Calculated properties

compound & space group & system & method & remark & result \\
\hline
TiSi$_2$ & #63 & B replacing Si, Si 4c site with nearest-neighbor Si at 2.51 Å & RPBE + defect scattering theory & not checked against measurements; may not be converged with the cell's size & residual resistivity in the dilute limit (averaged over directions) 2.66 μΩ cm per at.% \\
gaseous Ir(hfac)(C2H4)2 & - & name: bis(ethylene)(hexafluoroacetylacetonato)iridium & binary-encounter-Bethe (BEB) theory on Hartree-Fock orbitals with an ωB97M-V threshold & not checked against measurements; Hartree-Fock's electronic state may differ from DFT's & total electron-impact ionization cross section at 50 eV 26.5 Å²; total electron-impact ionization cross section at 70 eV 29.8 Å²; total electron-impact ionization cross section at 100 eV 30.6 Å²; total electron-impact ionization cross section at 200 eV 26.3 Å²; total electron-impact ionization cross section at 500 eV 16.5 Å²; total electron-impact ionization cross section at 1000 eV 10.3 Å² \\
SiClN(CH$_3$)$_2$(a) → SiN(CH$_3$)$_2$(a) + Cl(a) on the (110) face of CsCl-prototype RuSi terminated by both Ru and Si & - & - & harmonic transition-state theory on r2SCAN+rVV10//rev-vdW-DF2 & the same calculation in rev-vdW-DF2 missed its lab check on barriers & log10 of the forward rate constant in s⁻¹ (200 °C) 5.8; log10 of the forward rate constant in s⁻¹ (300 °C) 7.3; log10 of the forward rate constant in s⁻¹ (400 °C) 8.4; log10 of the backward rate constant in s⁻¹ (300 °C, per site at unit coverages) 10.1 \\
gaseous NtBu & - & name: tert-butylnitrene & r2SCAN-D4//ωB97X-D3(BJ) & this method's mean absolute error is over its lab check's limit & adiabatic electron affinity 0.29 eV \\
Al3Sc & Pm-3m & Si on Sc's site & PBEsol + defect scattering theory & not checked against measurements & residual resistivity in the dilute limit 10.6 μΩ cm per at.% \\
IM2 (aqueous Si–O cleavage by HF$_2$⁻, Si(OSiH$_3$)(OH)$_2$-OH cluster model of SiO$_2$) & - & 3 further explicit waters, etchant at 1 mol/L, associative path; at this point: adduct & B3LYP-D4/C-PCM & - & Si-O distance (bond to the leaving group) 1.815 Å; Si-F distance (new bond) 1.733 Å; angle between the new bond and the bond to the leaving group 179 degrees \\
polar o-ZrO$_2$ with 6.25% of the cations replaced by Si & - & -1% biaxially strained (111) film, disorder represented by a single Zr$_{30}$Si$_2$O$_{64}$ SQS, concerted polarization flip, polar and spacer layers exchanging roles & DFT-PBEsol & not checked against measurements & switching barrier 12.4 meV per formula unit; energy of the reversed state relative to the start, with the dopants left in place -3.0 meV per formula unit; spontaneous polarization (half the charge switched along c) 42.4 μC/cm² \\
amorphous In-Ga-Zn oxide (In:Ga:Zn = 2:1:2) & - & O atom (bonded to 1 Ga and 2 Zn; 3.28 Å from the defect) at interstitial H (charge -1; as a hydroxyl; nearest metals Ga at 2.5 Å, Ga at 2.6 Å, Zn at 2.7 Å, Zn at 2.7 Å and Zn at 3.0 Å) & HSE06 on r2SCAN geometries & such values missed their lab check; a learned potential made the glass; it may ionize in a larger cell; metals trap two of the electrons, and in HSE06 such forms are almost never as stable as charge +1; includes a lasting rearrangement of the glass & quadrupole coupling C_Q of ¹⁷O 4.69 MHz \\
a-Ga-Zn-O (cation ratio Ga:Zn = 2:1) & - & Ga atom (bonded to 5 O; 3.85 Å from the defect) at interstitial H (charge -1; as a hydroxyl; nearest metals Ga at 2.5 Å, Ga at 2.5 Å, Zn at 2.6 Å, Zn at 2.7 Å and Ga at 3.1 Å) & HSE06 on r2SCAN geometries & such values missed their lab check; a learned potential made the glass; metals trap two of the electrons, and in HSE06 such forms are almost never as stable as charge +1; includes a lasting rearrangement of the glass & quadrupole coupling C_Q of ⁷¹Ga 15.1 MHz \\
ZnInGaO$_4$ & #160 & Sb replacing Zn & DFT-HSE06 & - & distance from the Sb atom to its nearest neighbour, O (charge +3) 1.90 Å; displacement of the Sb atom from the lattice site (charge +3) 0.11 Å; distance from the Sb atom to its nearest neighbour, O (charge +1) 2.10 Å; displacement of the Sb atom from the lattice site (charge +1) 0.07 Å \\
anatase TiO2 with 4 interstitial H and 1 Ti vacancy in 16 formula units & - & minimum-energy configuration among those examined, no residual stress, sp. gr. P$\bar{4}$, anatase parent-cell axes (a ≤ b) & DFT-PBEsol & the same calculation in r2SCAN+rVV10 missed its lab check & soft-mode frequency along a 224 cm-1; soft-mode frequency along b 224 cm-1; soft-mode frequency along c 246 cm-1; soft-mode share of the ionic permittivity along a 0.22; soft-mode share of the ionic permittivity along b 0.22; soft-mode share of the ionic permittivity along c 0.11 \\
gaseous GeFI & - & name: fluoroiodogermylene & ωB97M-V//ωB97X-D3(BJ) & - & vertical ionization energy 9.70 eV \\
bare anatase TiO2(101) & - & etch step CH3F(g) → CH3 (on 1 O) + F (on 1 Ti) (CH3F breaking its C-F bond), 1.16 nm² cell & transition-state theory on ωB97M-V//r2SCAN+rVV10 & not checked against measurements & log10 of the rate of crossing the barrier in s⁻¹ (from the gas at 1 Torr, per free site, 25 °C) -17.5; log10 of the rate of crossing the barrier in s⁻¹ (from the gas at 1 Torr, per free site, 250 °C) -9.3; log10 of the rate of crossing the barrier in s⁻¹ (from the gas at 1 Torr, per free site, 600 °C) -4.8; log10 of the rate constant of crossing the barrier in s⁻¹ (from the adsorbed state, 25 °C) -17.1; log10 of the rate constant of crossing the barrier in s⁻¹ (from the adsorbed state, 250 °C) -4.7; log10 of the rate constant of crossing the barrier in s⁻¹ (from the adsorbed state, 600 °C) 1.9 \\
aqueous cleavage of the Si-Si bond of Si(SiH3)(PH2)(OH)-SiH3 (a cluster model of silicon with phosphorus) by F⁻ & - & 3 additional explicit H₂O, etchant at 1 mol L⁻¹, associative reaction path & ωB97M-V/C-PCM//B3LYP-D4 & this method missed its lab check & Gibbs energy barrier at 25 °C (largest rise from the reactants or any minimum reached first) 58.7 kJ/mol; log10 of the Eyring rate per bond in s⁻¹ (25 °C, 1 mol/L of etchant) 2.5 \\
amorphous mixed oxide of indium, gallium and zinc in the atomic proportions 5:1:6 & - & O atom (bonded to 3 In and 1 Zn; 2.58 Å from the defect) at an O vacancy holding one H (charge -1; as H on metal; the missing O was bonded to 3 In; nearest metals In at 1.9 Å, In at 2.2 Å, In at 2.4 Å, In at 2.5 Å and Ga at 3.6 Å) & DFT-r2SCAN & not checked against measurements; a learned potential made the glass; it may ionize in a larger cell; metals trap two of the electrons, and in HSE06 such forms are almost never as stable as charge +1; includes a lasting rearrangement of the glass; without the cell's charged background, about 0.2 eV higher per unit of positive charge; with the core hole its sign may differ & initial-state O 1s binding-energy shift (relative to its element's mean in the defect-free film) 0.43 eV; initial-state O 1s binding-energy shift (relative to the same atom without the defect) 0.06 eV \\
amorphous silicon oxycarbide with 9% C and no H (modelled as Si42C10O64) & - & one Kr atom, at one cell's lowest site, centred 3.46 Å from the nearest atom of the undisturbed glass, closest contacts Kr to O 3.47 Å and Kr to O 3.49 Å & rev-vdW-DF2 on r2SCAN+rVV10 geometries & not checked against measurements; the glass is a bond-switching model & solution energy (from the free gas, negative if bound) -0.34 eV \\
individual Rh atom on the (111) surface of Ag & - & unreacted adsorbed state & DFT-PBEsol & the same calculation in r2SCAN+rVV10 missed its lab check & binding energy against the free atom (positive if bound) 3.40 eV \\
gaseous SeF3 & - & name: selenium trifluoride & binary-encounter-Bethe (BEB) theory on Hartree-Fock orbitals with an ωB97M-V threshold & not checked against measurements & total electron-impact ionization cross section at 100 eV 5.82 Å²; total electron-impact ionization cross section at 200 eV 5.31 Å²; total electron-impact ionization cross section at 500 eV 3.49 Å²; total electron-impact ionization cross section at 1000 eV 2.22 Å² \\
wurtzite AlN & #186 & Mo replacing Al, minimum-energy configuration at every charge state & DFT-HSE06 & not checked against measurements & lowest principal value of the elastic dipole (positive if it expands the crystal) (charge -1, Fermi level at the valence band top) 3.1 eV; middle principal value of the elastic dipole (positive if it expands the crystal) (charge -1, Fermi level at the valence band top) 16.7 eV; highest principal value of the elastic dipole (positive if it expands the crystal) (charge -1, Fermi level at the valence band top) 18.6 eV \\
Zn-Hf co-doped wurtzite AlN with 12.5% Zn and 12.5% Hf on the cation sites & - & unstressed, one Al$_{36}$Zn$_6$Hf$_6$N$_{48}$ SQS, +P to −P along the lowest unconstrained path located, 48 f.u. switched & r2SCAN+rVV10 & - & volume per cation site (at the transition state) 22.33 Å³; c/a ratio (at the transition state) 1.555; calculated band gap (at the transition state) 2.08 eV \\
wurtzite GaN & #186 & Ti replacing Ga, charge state +1, free-carrier scattering neglected, defect concentration 1 × 10²⁰ cm⁻³, directionally averaged & HSE06 (partly with r2SCAN force constants) + T-matrix and Boltzmann transport & the same calculation in r2SCAN missed its lab check on dopants that give free carriers; the defect's scattering is probably a little low; from a small supercell, whose images affect the defect strongly & lattice thermal conductivity at 300 K (free paths limited by boundaries to 20 nm) 19.1 W/(m K); lattice thermal conductivity at 300 K (free paths limited by boundaries to 100 nm) 48.8 W/(m K); lattice thermal conductivity at 300 K (free paths limited by boundaries to 1000 nm) 105 W/(m K) \\
c-Si & - & O–Zn complex (O$_\text{i}$–Zn$_\text{Si}$), minimum-energy configuration at every charge state & DD-r2SCAN & the pair may not be bound & transition level above valence band (-1/-2) 0.94 eV; pressure coefficient of the transition level's height above the valence band (-1/-2) -3 meV/GPa; pressure coefficient of the transition level's depth below the conduction band (-1/-2) -14 meV/GPa \\
a 3-atom Ir cluster on β-Si3N4(0001) with 6.0 Si-H and 6.0 NH per nm² & - & lowest form found, including any reaction with the surface & r2SCAN+rVV10 & this method missed its lab check; it reacts with the surface, and a lower structure may well be missing & binding energy per atom against isolated adatoms (positive if bound) 1.46 eV; energy per atom relative to the bulk metal 2.04 eV; binding energy per atom against free atoms (positive if bound) 5.54 eV \\
V_O in a-In-Ga-Zn-O (In:Ga:Zn = 2:1:1) & - & model 1 (171 atoms/cell), Fermi level at E$_C$, reservoir ½O$_2$ & DFT-r2SCAN & a learned potential made the glass; not checked against measurements; corrected for the glass's own relaxation & lowest formation energy plus long-range migration barrier (charge +2) 3.24 eV \\